Computed values

phosphosiderite (FePO4·2H2O) was studied in r2SCAN+U and HSE06, where its wavenumber ν̃ of the most intense IR line equals 3144 cm^-1, its highest infrared intensity among the vibrational modes equals 2107 km/mol, its total IR intensity equals 14467 km/mol and its highest longitudinal-optic (LO) polar mode frequency equals 3547 cm^-1.
MgIn2F4 (No. 15) was studied in r²SCAN, where its wavenumber ν̃ of the most intense IR line equals 401 cm^-1, its highest infrared intensity among the vibrational modes equals 404 km/mol, its total IR intensity equals 2585 km/mol and its highest longitudinal-optic (LO) polar mode frequency equals 479 cm^-1.
Cs3Al2F9 (No. 194) was studied in r²SCAN, where its wavenumber ν̃ of the most intense IR line equals 658 cm^-1, its highest infrared intensity among the vibrational modes equals 1629 km/mol, its total IR intensity equals 3362 km/mol and its highest longitudinal-optic (LO) polar mode frequency equals 720 cm^-1.
NiGeIrO6 (No. 163) was studied in r2SCAN+U and HSE06, where its wavenumber ν̃ of the most intense IR line equals 529 cm^-1, its highest infrared intensity among the vibrational modes equals 4671 km/mol, its total IR intensity equals 9232 km/mol and its highest longitudinal-optic (LO) polar mode frequency equals 706 cm^-1.